Simulation summary

We ran r²SCAN+rVV10 on triclinic Sn₂SiTe₆ (P-1) and found that its volume is 32 Å³/atom.

We ran r²SCAN+rVV10 on MgHg3O4 (C2) and found that its energy of formation is -1.0 eV/atom.